vdW-DF-C09 run on Pt5Cd (P4/mmm) finished: formation energy = -0.1 eV per atom
revTPSS run on Lu2CN2O2 (P63/mmc, No. 194) (remark: doubtful: it includes the strain energy of another functional's geometry) finished: formation energy = -2.2 eV per atom
GGA-PBEsol run on HfCr2SiC4 (P3m1, No. 156) finished: formation energy = 0.2 eV per atom
GGA-PBEsol run on wurtzite BeTe (P63mc) finished: formation energy = -0.3 eV per atom
vdW-DF3-opt1 run on LaInF6 (Fm-3m, No. 225) finished: formation energy = -3.4 eV per atom
PET-OMat-S (machine-learned potential) run on TiWCu (P4/nmm, No. 129) finished: formation energy = -0.1 eV per atom
r²SCAN run on VRh3 (Pm-3m, No. 221) finished: formation energy = -0.4 eV per atom
GGA-PBEsol run on Y3Au2In (P4/mmm, No. 123) finished: formation energy = -0.8 eV per atom
GGA-PBEsol run on KNaO (Cmce) finished: formation energy = -1.1 eV per atom
r2SCAN+rVV10+SOC run on Pb2Zn3S3Se2 (R3m, No. 160) finished: formation energy = -0.7 eV per atom
r2SCAN+D4 run on BaAl2O4 (Ama2, No. 40) finished: formation energy = -3.4 eV per atom; vs experiment: BaAl2O4 (hexagonal, P63): formation enthalpy -2324.2 kJ/mol (298 K)
GGA-PBEsol run on YTlGeBr6 (P312, No. 149) finished: formation energy = -1.4 eV per atom